Q: What does HSEsol give for Gd on the La site in LaY₂Ni₄Zn₂ (space group C2/m) (1/4 substitution)?
A: The average DOS within approximately ±0.4 eV of the Fermi level is 0.471 states/eV per atom, the spin polarization ratio near the Fermi energy is 1.35 %, the total spin moment per cell is 7.268 Bohr magnetons and the largest local spin magnetic moment μ_spin is 7.095 Bohr magnetons.

Q: What does GGA-PBEsol give for Hf₃ZrCN₃ (space group Pm3̄m)?
A: The average DOS within approximately ±0.4 eV of the Fermi level is 0.281 states/eV per atom.

Q: What does r2SCAN+D3(BJ) give for Ta2Sn2S7Se (space group P3m1)?
A: The average DOS within approximately ±0.4 eV of the Fermi level is 0.289 states/eV per atom.

Q: What does HSE give for ordered Ga₀.₅Al₀.₅Bi (space group R3m)?
A: The average DOS within approximately ±0.4 eV of the Fermi level is 0.050 states/eV per atom.

Q: What does r²SCAN give for NbPtGe (space group P-6m2)?
A: The average DOS within approximately ±0.4 eV of the Fermi level is 0.629 states/eV per atom.

Q: What does optPBE-vdW give for Pd substituting for Ru in SrRu2GeP (space group I4mm) (1 in 10)?
A: The average DOS within approximately ±0.4 eV of the Fermi level is 0.381 states/eV per atom.

Task: estimate the HISS result for a neutral native Y interstitial in Ca₄Y₃ScTe₈ (space group R3̄m) (supercell size: 32 atoms).
Answer: average DOS within approximately ±0.4 eV of the Fermi level 0.443 states/eV per atom

Q: What does HSE give for LaIrPtGa₂ (space group Cmme)?
A: The average DOS within approximately ±0.4 eV of the Fermi level is 0.395 states/eV per atom.